Computed values

Q: What does Boltzmann equation in r2SCAN give for BiScS3 (R3c)?
A: The wave-like tunneling fraction of the lattice thermal conductivity at room temperature from the Boltzmann transport equation with r2SCAN is 16.29 %, the ratio of maximum to minimum directional lattice thermal conductivity at room temperature from the Boltzmann transport equation with the r2SCAN functional is 1.23, the smallest principal value of the lattice thermal conductivity tensor at room temperature from the Boltzmann transport equation with r²SCAN is 2.09 W/(m·K), the mean relative phonon linewidth at room temperature (BTE, r2SCAN) is 3.78 % and the r2SCAN direction-averaged lattice thermal conductivity κL at room temperature is 2.25 W/(m·K).